Simulation summary

amorphous 10:1:1 indium-gallium-zinc oxide, O atom (bonded to 4 In at 2.12 to 2.52 Å), defect-free quenched configuration #4 by DFT (r2SCAN) (remark: such values missed their lab check; a learned potential made the glass) => ¹⁷O quadrupole coupling constant (C_Q) 1.23 MHz, EFG asymmetry parameter η 0.22
reduced-density amorphous InGaZnO4 (ρ = 5.24 g cm⁻³), O atom (bonded to 2 In and 1 Zn; 2.58 Å from the defect) at an O vacancy holding one H (charge -1; as H on metal; the missing O was bonded to 1 In, 1 Ga and 1 Zn; nearest metals Ga at 1.7 Å, Zn at 1.9 Å, Zn at 2.9 Å, In at 3.2 Å and In at 3.6 Å) by DFT (r2SCAN) (remark: such values missed their lab check; a learned potential made the glass; it may ionize in a larger cell; metals trap two of the electrons, and in HSE06 such forms are almost never as stable as charge +1; the sign means little, as η is near 1) => ¹⁷O quadrupole coupling constant (C_Q) -4.69 MHz, EFG asymmetry parameter η 0.91